Calculated properties

| Formula | System | Theory | Remark | Result | experiment |
|---|---|---|---|---|---|
| perovskite NdGaO3 | - | HSE06 on r2SCAN+rVV10 geometries | 4f levels left out | calculated bandgap energy 5.7 eV | band gap 3.8 eV (single crystal) |
| layered hexagonal (held flat) GaN with Mg on 4.17% of the cation sites and Si on 4.17% of the cation sites | stress-free, one quasi-random Ga44Mg2Si2N48 cell | HSE06 on r2SCAN+rVV10 geometries | this method missed its lab check | calculated bandgap energy (counting any defect levels) 2.8 eV | - |
| non-polar orthorhombic (Pbcn) HfO2 | clamped to the polar phase's (011) plane at +2% biaxial strain, in its own lowest orientation | DFT-LDA | not checked against measurements | calculated bandgap energy 4.7 eV | - |
| Al0.67Sc0.33N in the zinc blende structure with compensating vacancy concentrations of 2.08% on the cation sublattice and 2.08% on the nitrogen sublattice | cell and ions relaxed to zero stress, single Al31Sc16N47 SQS cell | HSE06 on r2SCAN+rVV10 geometries | this method missed its lab check | calculated bandgap energy (counting any defect levels) 1.5 eV | - |